Calculated properties

1. low quartz (silica), complex formed by C replacing O and Ga replacing Si, most stable configuration of each charge state: DD-r²SCAN (remark: the supercell may bias an open shell's anisotropy; not checked against measurements) lowest principal value of the elastic dipole (positive if it expands the crystal) (charge -1, Fermi level at the valence band top) 1.0 eV, middle principal value of the elastic dipole (positive if it expands the crystal) (charge -1, Fermi level at the valence band top) 4.0 eV, highest principal value of the elastic dipole (positive if it expands the crystal) (charge -1, Fermi level at the valence band top) 9.8 eV